We ran r2SCAN on an ordered substitutional alloy with B occupying 1/8 of the In sites in In1 P1 [No. 216] (electrically neutral F4̄3m cell of In₇BP₈, tensile test along [111], fully relaxed apart from the imposed strain) (remark: not checked against measurements; the structure may change to another form before the highest stress; earlier instabilities weren't tested; the guest probably rearranges at a first, lower peak) and found that its ideal tensile strength (a later, higher peak of the true stress) is 10.8 GPa.
We ran RPBE on Si3 Ti5 [No. 193] (Mn₅Si₃-type phase, stretched in the [21̄1̄0] direction under uniaxial stress conditions) (remark: the same calculation in r2SCAN missed its lab check) and found that its theoretical tensile strength, taken at the first true-stress peak is 25.3 GPa.
When Cu [Fm-3m] (in tension along [211], other stresses relaxed) is calculated with r2SCAN (remark: this method missed its lab check; in r2SCAN an instability sets in before the peak), the theoretical tensile strength, taken at the first true-stress peak is 15.0 GPa and the theoretical strength as a fraction of the modulus of elasticity E is 0.094.
When the Σ13 (431)[-111] symmetric tilt grain boundary in bcc Mo (mode I loading normal to the GB, 0 K, lateral lattice clamped, bicrystal with 40 sites, narrowest span 2.7 Å, interboundary distance 13 Å, 450 eV cutoff) is calculated with r2SCAN (remark: not checked against measurements; usually a few % past an instability), the σ_ideal (peak normal tensile stress) is 29.6 GPa.